Computed values

HfNi8InGa6 in No. 221 / r2SCAN+rVV10 / total magnetic moment per atom: 0.00 μB per atom
Ag7CmTiV7O8F32 in No. 1 / DFT-r2SCAN / theoretical density: 4.88 g/cm³
CaTa2O4 in Pbcm / HSEsol / mean atomic volume: 12.2 Å^3/atom
Mg3Se2S in No. 194 / DFT-HSE06 / calculated band-gap energy: 3.58 eV
RuIr3Zn12 in No. 187 / DFT-r2SCAN / incompressibility: 159 GPa
Sr2BN2Cl in Pnma / r2SCAN+U ΔSCF, scaled to measurement / estimated position of the lowest-energy 4f–5d absorption of trivalent cerium: 3.05 eV
Mg2Sn3O8 in P4332 / DFT-r2SCAN / mean atomic volume: 12.7 Å^3/atom
CaLuTl2 in No. 123 / DFT-r2SCAN / theoretical density: 9.64 g/cm³ / formation energy with respect to competing phases: 21 meV/atom / atomization energy per atom: 3.05 eV/atom / N(E_F): 0.53 per eV per atom
Hf3Zr9O23 in P1 / DFT-HSE06 / calculated direct gap E_g^dir: 2.16 eV
CaPd3Se4 in Pm-3n, (210) surface / DFT-r2SCAN / surface energy γ: 0.63 J m-2
CuInHfS4 in Imma, (110) surface / r2SCAN+rVV10 / surface energy γ: 0.68 J m-2
Tl6Cd2Br3Cl7 in Cm, S on Cl's site / the study of a defect (r2SCAN+rVV10, against HSE06's band edges, with one trapped carrier's self-interaction removed) / defect formation energy (DFE) with E_F at the center of the band gap, under defect-favoring growth conditions: -0.18 eV
Li2PbGeTe4 in I-42m / r2SCAN+rVV10, with faces that a learned potential relaxed and DFT didn't / 5 nm particle formation energy from slabs optimized with a machine learning potential rather than DFT: -0.461 eV/atom
Cs6W2O9 in No. 87 / DFT-HSE06 / calculated direct gap E_g^dir: 3.26 eV
TlRhO3 in No. 62 / DFT-r2SCAN / total magnetic moment per atom: 0.00 μB per atom
Sc3Zr2ZnSb3 in No. 193 / r2SCAN+rVV10 / theoretical density: 6.60 g/cm³ / formation energy with respect to competing phases: 31 meV/atom / atomization energy per atom: 4.71 eV/atom / N(E_F): 0.74 per eV per atom